When MgMnCo2C [P4/mmm] is calculated with r²SCAN, the g(EF) is 0.40 per eV per atom.

When Co5Ir3 [Cmmm] is calculated with r²SCAN, the g(EF) is 0.82 per eV per atom.

When La4GaSiN [Cmcm] is calculated with r²SCAN, the g(EF) is 0.49 per eV per atom.

When Fe4Rh3Pt2 [C2/m] is calculated with r²SCAN, the g(EF) is 0.57 per eV per atom.

When C32H16CuF12N8Sb2 [No. 2] is calculated with r2SCAN+rVV10, the g(EF) is 0.11 per eV per atom.

When AuScZn2 [No. 216] is calculated with r²SCAN, the g(EF) is 0.39 per eV per atom.

We ran r²SCAN on Cd2NaPt [No. 225] and found that its g(EF) is 0.33 per eV per atom.

When Ga3La2Pt4Ti [No. 115] is calculated with r²SCAN, the g(EF) is 0.68 per eV per atom.

When BaPt2SbSn [No. 11] is calculated with r²SCAN, the g(EF) is 0.45 per eV per atom.

We ran r²SCAN on AgLaMgPd [No. 160] and found that its g(EF) is 0.54 per eV per atom.

We ran r²SCAN on ScTi2Zn2 [C2/m] and found that its g(EF) is 0.47 per eV per atom.

When Ga4Ru3Sc [No. 51] is calculated with r²SCAN, the g(EF) is 0.40 per eV per atom.

When BiSb5Y6 [No. 12] is calculated with r2SCAN+rVV10, the g(EF) is 0.12 per eV per atom.

We ran r²SCAN on LaPd10Pt2 [Fmmm] and found that its g(EF) is 1.13 per eV per atom.

We ran r²SCAN on Au4La5Zn [No. 123] and found that its g(EF) is 0.78 per eV per atom.

We ran r²SCAN on NbSi6Ti2 [No. 21] and found that its g(EF) is 0.28 per eV per atom.

When Ni4PtSc [No. 216] is calculated with r²SCAN, the g(EF) is 0.96 per eV per atom.

We ran r²SCAN on CuPd2Zn8 [No. 2] and found that its g(EF) is 0.26 per eV per atom.

We ran r2SCAN+rVV10 on Bi2EuPd2 [No. 129] and found that its g(EF) is 0.53 per eV per atom.

We ran r²SCAN on TaGeAs [P4/nmm] and found that its g(EF) is 0.26 per eV per atom.

When Mn3Mo2Si [No. 194] is calculated with r²SCAN, the g(EF) is 0.75 per eV per atom.

We ran r²SCAN on Au5Ba6Bi [No. 71] and found that its g(EF) is 0.73 per eV per atom.

When AuNb3Ta6 [No. 11] is calculated with r²SCAN, the g(EF) is 0.85 per eV per atom.

When GaIr [No. 12] is calculated with r²SCAN, the g(EF) is 0.67 per eV per atom.

When GaIn3Sr2Zn4 [No. 115] is calculated with r²SCAN, the g(EF) is 0.38 per eV per atom.

We ran r²SCAN on CaMg4Zn2 [No. 65] and found that its g(EF) is 0.44 per eV per atom.

We ran r²SCAN on V2NiGa [P4/mmm] and found that its g(EF) is 0.92 per eV per atom.

We ran r²SCAN on Mn3NiZr2 [No. 166] and found that its g(EF) is 0.55 per eV per atom.

We ran r²SCAN on As2Cu2Sr [No. 129] and found that its g(EF) is 0.33 per eV per atom.

We ran r²SCAN on GaSi2Sr6 [No. 71] and found that its g(EF) is 0.65 per eV per atom.

We ran r2SCAN+rVV10 on AcBa2CeSe4 [No. 10] and found that its g(EF) is 0.59 per eV per atom.

We ran r²SCAN on Ba2O2SbSe2 [No. 139] and found that its g(EF) is 0.16 per eV per atom.